Calculated properties

When the reaction O-[C3H9Si]* + InCp → O-In* + [C3H9Si]C5H5 (InCp = (cyclopentadienyl)indium) at a full inhibitor layer of (dimethylamino)trimethylsilane (bound by SiMe3(NMe2) + H* → SiC3H9* + C2H7N; 2.5 per nm²) on amorphous HfO2 with 6.7 OH per nm² (1.19 nm² cell, gas at 10 Pa) is calculated with transition-state theory on optB88-vdW//r2SCAN+rVV10 (remark: not checked against measurements; a higher saddle may lie on the way; from a constrained structure, not a true saddle; one patch of a glass that a learned potential made; with estimated vibrations), the common logarithm of the net per-site reaction rate in s⁻¹ at 150 °C, competition from other reactions ignored is -23.3, the common logarithm of the net per-site reaction rate in s⁻¹ at 250 °C, competition from other reactions ignored is -18.8 and the common logarithm of the net per-site reaction rate in s⁻¹ at 350 °C, competition from other reactions ignored is -15.7.

When the reaction [C3H7O]* + MoO2Cl2 → Cl* + [C3H7O]MoO2Cl at a full inhibitor layer of isopropanol (bound by iPrOH → C3H7O* + ½ H2; 5.0 per nm²), less one molecule per cell, on clean (100) surface of TiN (10 Pa gas pressure, 1.78 nm² cell) is calculated with transition-state theory on optB88-vdW//r2SCAN+rVV10 (remark: not checked against measurements; in the adsorbed product the ligand only bridges to the surface; with estimated vibrations), the base-10 logarithm of the reverse rate coefficient in s⁻¹ at 400 °C is 12.8.